## InNiGaF6 in No. 149
PBEsol results
lowest ω_opt(Γ) (< 0 if imaginary): 56.60 1/cm